First-principles data

According to r2SCAN+rVV10, HNEt2 adsorbed on a free monolayer of MoS2 (coverage 0.72 per nm², intact) has an adsorbate charge state from Bader charge analysis (net charge, electron gain negative) of 0.02 e and an adsorption-induced change in vacuum level, ΔE_vac of 0.08 eV. According to PBE0-D3(BJ)//ωB97X-D3(BJ), the gas-phase dissociative electron attachment e⁻ + MgCp(NCO) → MgCp + NCO⁻ (remark: not checked against measurements) has a reaction threshold energy from thermochemistry at 0 K of 1.31 eV. According to r2SCAN-D4//PBE0-D3(BJ), the gas-phase reaction Al(CH3CH(CH2)CH3)Br2 → AlHBr2 + CH3C(CH2)CH3 (remark: the same calculation in ωB97M-V missed its lab check on main-group barriers; the saddle lies below the separated products) has an activation enthalpy of an individual reaction step at 298 K of 97.5 kJ mol⁻¹. At the LAK on r2SCAN geometries level, an O atom (bonded to 2 Ga and 1 Zn at 1.83 to 1.90 Å) in a-In–Ga–Zn–O with cation ratio In:Ga:Zn = 1:4:1 (defect-free, quenched sample 2) (remark: such values missed their lab check; a learned potential made the glass) shows a ¹⁷O QCC (C_Q) of 4.44 MHz. At the LDA level, (Mg, Si)-codoped w-AlN with Mg on 16.7% and Si on 16.7% of cation sites ((0001) film at +1% biaxial strain, one quasi-random Al32Mg8Si8N48 cell, single domain) (remark: not checked against measurements) shows a stiffness coefficient C11 of 348 GPa, a stiffness coefficient C12 of 123 GPa, a stiffness coefficient C13 of 109 GPa, a stiffness coefficient C33 of 308 GPa and a stiffness coefficient C44 of 111 GPa. According to HSE06-D3(BJ)//r2SCAN+rVV10, the etch step (*Si)3Si(NH2) + HF(g) → (*Si)2SiF(NH2) + *SiH (HF breaking the Si-Si back bond) on Si(111):H (1 H per top Si) (1.15 nm² cell) (remark: not checked against measurements) has an adsorption energy ΔE_ads of the unreacted species (more negative = more strongly bound) of -0.52 eV and a product energy relative to the separated reactants of -0.21 eV. According to r2SCAN on r2SCAN+rVV10 geometries, a Cl atom (in ClMoO2; bonded to Mo, and to Ti of the surface) of the adsorbed product of the step MoO2Cl2 → MoO2Cl* + Cl* on bare anatase-phase TiO2 (101) substrate (coverage 0.86 per nm²) (remark: the product may have lower forms) has a ground-state partial charge on Cl from Bader analysis of -0.50 e, a Cl Bader charge (core-hole state, incl. hole charge) of 0.11 e and a gain in QTAIM electron population of the adsorbate due to the core hole (exaggerates the charge transfer) of 0.25. According to r²SCAN, an interstitial H atom in beta-Si3N4 (P6_3/m, No. 176) (charge +1, C3 symmetry, local vibrational mode: the 3rd highest of 3, mostly of atoms other than the defect's H, 2-fold degenerate, in a phonon gap) (remark: may lie within the host's longitudinal optical band) has a squared amplitude of the normalised mass-weighted eigenvector on one N atom at a distance of 1.08 Å from the defect H of 0.62, a modal KE fraction (nearby Si, maximum of 3 values) of 0.06, a mode kinetic energy fraction on the 2nd-largest contributor of 3 nearby Si atoms of 0.06, a modal KE fraction (nearby Si, 3rd highest value of 3) of 0.06 and a KE(defect H)/KE(mode) of 0.02.